Q: What does DD-PBE0 on HSE06 geometries give for Pt on Mg's site in MgO in Fm-3m (charge +1, spin 1/2, about D4h symmetry, nucleus: Mg with 6 O at 2.02 to 2.11 Å, 4.28 Å from the atom with the most spin, mean of 2 alike) (remark: the isotropic part lacks core polarization)?
A: The isotropic ²⁵Mg hyperfine coupling a is -5.04 MHz and the axial ²⁵Mg hyperfine coupling b (A∥ = a + 2b) is -0.60 MHz.